Task: estimate the HSE06-D3(BJ)//r2SCAN+rVV10 result for the etch step Cl2(g) → Cl (on a further Si) + Cl (on the site's own Si and its neighbour H), with the surface's Si-H (the named bond) parted (the first reaction of Cl2 near the Si-H end group's bond of (*Si)(*SiH)2SiH) on H-Si(110) surface with each top Si atom singly terminated (1.25 nm² slab model) (remark: its k-points omit Γ, so the gap may be too wide).
Answer: calculated thin-slab energy gap before the reaction step, taking surface states into account 2.51 eV, slab HOMO energy vs. vacuum before the reaction step -5.54 eV, E_LUMO − E_vac of the slab before reaction -3.03 eV, calculated thin-slab band gap including surface states at the transition state 1.98 eV and calculated energy gap Eg of the thin slab with its surface states after reaction, before product desorption 1.69 eV

Task: estimate the HSE06-D3(BJ)//r2SCAN+rVV10 result for the reaction O-AlMe2* + NH2 → O-AlMe(CH2)* + NH3 (hydrogen abstraction by a radical; following O-H* + AlMe3 → O-AlMe2* + CH4; the grafted Al is bonded to one O and one OH of the surface) on α-cristobalite SiO2(101) surface with 4.9 single silanol groups/nm² (lateral cell size 1.63 nm²).
Answer: calculated E_LUMO − E_HOMO of the thin slab before the step (surface states counted) 5.93 eV, slab HOMO energy vs. vacuum before reaction -7.30 eV, vacuum-referenced LUMO level of the slab prior to the reaction -1.37 eV, calculated band gap of the thin slab at the transition state (surface states included) 3.09 eV, calculated band gap of the thin slab after the reaction step (surface states included, any gas-phase product removed) 3.76 eV and slab HOMO energy vs. vacuum after reaction (any gas-phase product removed) -6.67 eV

Q: What does HSE06-D3(BJ)//r2SCAN+rVV10 give for the etch step (*N)2SiF2 + HF(g) + H2O(g) → (*N)SiF3 + *NH + H2O(g) (HF breaking the Si-N back bond, with H2O as the proton's relay; once the site has reacted with 1 HF) on amorphous Si3N4 with 4.3 NH2 and 4.3 NH per nm² (at the Si that starts bonded to F at 1.59, F at 1.61, N at 1.73 and N at 1.75 Å, whose 1.73 Å bond breaks, 1.16 nm² cell) (remark: its edge-sharing tetrahedra may be unusually reactive; one patch of a glass that a learned potential made; one site of one small amorphous model; the surface is metastable, as it has a lower form)?
A: The calculated band gap Eg of the thin slab after reaction (surface states included, any gas-phase product removed) is 4.72 eV, the slab HOMO energy vs. vacuum after reaction, with any gas-phase product removed is -5.57 eV and the lowest unoccupied orbital energy ε_LUMO of the slab relative to E_vac (post-step, any volatile product removed) is -0.85 eV.